Calculated properties

At the r2SCAN+rVV10 level, the reaction Si-H + H2 → Si-H + H2 of one molecule with one Si-H bond in Si-rich hydrogenated amorphous silicon nitride (a-SiN:H, 13 at.% H, Si52N56H16 supercell) (scissile bond 1.48 Å, one site picked for low product energy, Si reaction center bound to 2 H and 2 N, departing H bound to 1 Si) (remark: the glass is a bond-switching model) shows a calculated gap of the cell at Γ (before the molecule comes) of 2.51 eV, a calculated gap of the cell at Γ (with the molecule beside it, before it reacts) of 2.48 eV, a calculated gap of the cell at Γ (at the transition state) of 2.46 eV and a calculated gap of the cell at Γ (in the product) of 2.51 eV. According to PBE0-D3(BJ) on r2SCAN+rVV10 geometries, the reaction La-O + HCl → La-Cl + H-O of one molecule with one La-O bond in La2Si2O7 glass (single representative site, r(La–O) = 2.51 Å, 7 O on the attacked La, 1 Si + 2 La on the leaving O, angles to the bond 97°/136°) (remark: a learned potential made the glass; the molecule falls apart with no barrier; the attacked bond doesn't fully break) has a calculated gap of the cell at Γ (in the product) of 7.10 eV.